Compound & Case & Method & Remark & Thermodynamically stable charge state for all Fermi levels in the Al0.25Ga0.75N gap [e] \\
\hline
N dangling-bond site backed by two Si with H added, close to the Si3N4/polar-Al0.25Ga0.75N interfaces & interface 2 between Al0.25Ga0.75N (N face, (000-1)) and amorphous Si3N4, 2.6 Å into the Si3N4 & HSE06 & one site in one model; shallow levels aren't counted; a lower structure may be missing; a form with H as a separate proton is probably lower & 0.00 \\